Computed values

| compound | symmetry | system | theory | remark | result |
|---|---|---|---|---|---|
| HfZrO4 (hafnium zirconate) | Pc, #7 | Sr_Hf-Mg_Hf, polar orthorhombic phase, Hf and Zr in alternate (001) planes, charge -1, spin 1/2, about C1 symmetry, nucleus: Zr with 7 O at 2.04 to 2.50 Å, 3.46 Å from the atom with the most spin | r2SCAN on HSE06 geometries | this charge is never the stable one | quadrupole interaction constant eQV_zz/h for zirconium-91 -64.8 MHz; spin density integrated over the atom's Voronoi cell -0.003 electrons |
| monoclinic zirconium(IV) oxide | P2_1/c, #14 | V_O-Nb_Zr, charge -1, spin 1, on the O site with 4 Zr at a mean 2.21 Å, about C1 symmetry, nucleus: Zr with 7 O at 2.05 to 2.29 Å, 3.43 Å from the atom with the most spin | HSE06 | not checked against measurements | quadrupole interaction constant eQV_zz/h for zirconium-91 -20.0 MHz; η 0.73 |
| α-quartz silicon(IV) oxide | - | Li_i-Zr_Si, charge 0, spin 1/2, about C2 symmetry, nucleus: Zr with 4 O at 1.95 to 2.08 Å, part of the defect and with the most spin | DD-PBE0 on HSE06 geometries | not checked against measurements | quadrupole interaction constant eQV_zz/h for zirconium-91 -59.7 MHz |
| AlN (aluminium nitride) | - | Zr_Al-Hf_Al, charge -1, spin 1/2, about Cs symmetry, nucleus: Zr with 5 N at 2.11 to 2.67 Å, part of the defect and with the most spin | r2SCAN on HSE06 geometries | not checked against measurements; the sign means little, as η is near 1 | quadrupole interaction constant eQV_zz/h for zirconium-91 25.3 MHz |
| c-diindium trioxide | - | O_i-Zr_In, charge 0, spin 1/2, on the In site with 6 O at a mean 2.19 Å, about C1 symmetry, nucleus: Zr with 7 O at 2.01 to 2.23 Å, part of the defect, 2.01 Å from the atom with the most spin | PBEsol on HSE06 geometries | this charge is never the stable one | quadrupole interaction constant eQV_zz/h for zirconium-91 42.1 MHz; spin density integrated over the atom's Voronoi cell -0.017 electrons |
| zircon (ZrSiO4) | - | V_O, charge +1, spin 1/2, about Cs symmetry, nucleus: Zr with 7 O at 2.03 to 2.27 Å, 3.78 Å from the atom with the most spin | r2SCAN on HSE06 geometries | this charge is never the stable one | quadrupole interaction constant eQV_zz/h for zirconium-91 -53.9 MHz; spin density integrated over the atom's Voronoi cell 0.073 electrons |
| cubic yttrium sesquioxide | Ia-3, #206 | Zr_Y-Al_Y, charge 0, spin 1/2, on the Y site with 6 O at a mean 2.28 Å and the Y site with 6 O at a mean 2.28 Å, about C1 symmetry, nucleus: Zr with 6 O at 2.01 to 2.23 Å, part of the defect, 6.01 Å from the atom with the most spin | PBEsol on HSE06 geometries | not checked against measurements; the sign means little, as η is near 1 | quadrupole interaction constant eQV_zz/h for zirconium-91 28.6 MHz |
| monoclinic HfO2 | P21/c | Zr on Hf's site next to a vacancy of O, charge -1, spin 1/2, on the O site with 4 Hf at a mean 2.20 Å, about C1 symmetry, nucleus: Zr with 6 O at 2.12 to 2.28 Å, part of the defect and with the most spin | PBEsol on HSE06 geometries | not checked against measurements | quadrupole interaction constant eQV_zz/h for zirconium-91 -22.7 MHz |